Calculated properties

1. Li2NbBiO6 (R-3), (11-20) surface, 10.5 Å film: DFT-PBE electron affinity 6.28 eV
2. ordered Mg0.5Zn0.5Se(10-10) surface (R-3m, no. 166), 5.5 Å film: revPBE+D3(BJ) electron affinity 3.85 eV
3. β-Sn3N4(0001) surface, 6.9 Å film: DFT-PBE electron affinity 5.55 eV
4. Sn3SSe5, 2D form: DFT-HSE06 (remark: doubtful) electron affinity 4.90 eV
5. zinc blende CdO(110) surface, 7.2 Å film: DFT (LDA) electron affinity 5.55 eV
6. InAl3AsBi3 (Cm), (010) surface, 8.9 Å film: DFT-PBEsol electron affinity 3.96 eV
7. SnGeSi (C2/m), (100) surface, 12.4 Å film, hydrogen-capped: DFT-PBE electron affinity 4.05 eV
8. GeSb2Te4 (R3m), sheet, 1 layer: DFT-HSE06 (remark: doubtful) electron affinity 4.12 eV
9. Ga2Al3As4Sb(11-20) surface (R3m, no. 160), 6.2 Å film: PBE+D3(BJ) electron affinity 4.74 eV
10. BiSb3Se4Te2, 2D form: DFT-r2SCAN electron affinity 4.71 eV
11. BiSb3SeTe5(010) surface (Cm, no. 8), 8.5 Å film: DFT-PBE electron affinity 4.00 eV
12. delafossite AgInO2(11-20) surface, 6.6 Å film: vdW-DF-cx electron affinity 4.62 eV
13. wurtzite SiGe (P63mc), (10-10) surface, 13.5 Å film, hydrogen-capped: DFT-PBEsol electron affinity 3.67 eV
14. Cd2SnO4, (010) film, about 10 Å thick, with Ge for the outermost Cd: HSE06@PBE electron affinity 4.46 eV
15. TlGaPAs(11-20) surface (R3m, no. 160), 6.2 Å film: PBE+D3(BJ) electron affinity 4.57 eV
16. In6TeSSe4 (Cm, no. 8), 2D form, 2 layers: r2SCAN+D4 (remark: doubtful) electron affinity 4.24 eV
17. In2AlNP2(11-20) surface (P3m1, no. 156), 5.8 Å film: DFT-PBEsol electron affinity 4.51 eV
18. SnSiO4 (I41/amd), (110) surface, 7.0 Å film: HSE06@PBE electron affinity 5.89 eV
19. Cd4I3Br3Cl2, 2D form: DFT-PBE (remark: doubtful) electron affinity 3.96 eV
20. tetragonal scheelite BiVO4(001) surface, 8.7 Å film: DFT-r2SCAN electron affinity 5.28 eV
21. AlGa3Te2SeS, sheet: PBE0@PBE (remark: doubtful) electron affinity 3.42 eV
22. SnSe2 (tin selenide) (Fd-3m, no. 227), (001) surface, 5.5 Å film: DFT-PBE electron affinity 4.87 eV [experiment: SnSe2 (P-3m1): electron affinity 5.18 eV (n-type)]
23. Si2GeN4(010) surface (P2_1/m, no. 11), 7.4 Å film: DFT-PBEsol electron affinity 4.80 eV
24. zinc blende GaN(110) surface (F-43m, no. 216), 11.1 Å film: DFT-PBE electron affinity 3.98 eV [experiment: GaN (P63mc): electron affinity 4.1 eV (n-type)]
25. 4H-Ge(0001) surface (P6_3/mmc, no. 194), 19.7 Å film, hydrogen-capped: DFT-PBE electron affinity 3.98 eV
26. Hg3AsSe3SI (P6_3mc, no. 186), 2D form, 3 layers: DFT (LDA) (remark: doubtful) electron affinity 4.36 eV
27. AlIn7Ga4Te2Se10, sheet: DFT-PBEsol (remark: doubtful) electron affinity 4.29 eV
28. SnSSe (P2_1/m, no. 11), 2D form, 2 layers: DFT-HSE06 electron affinity 5.07 eV
29. Ga3PAs2(100) surface (Pmn2_1, no. 31), 7.9 Å film: DFT-PBEsol electron affinity 4.11 eV
30. Al3PSb2(100) surface (Imm2, no. 44), 4.2 Å film: HSE06@PBE electron affinity 3.45 eV
31. c-BN(110) surface, 7.6 Å film: DFT-PBEsol electron affinity 4.25 eV [experiment: BN (cubic, F-43m): electron affinity -0.3 eV]
32. zircon-type ZrSiO4(110) surface, 4.7 Å film: PBE0@PBE electron affinity 2.72 eV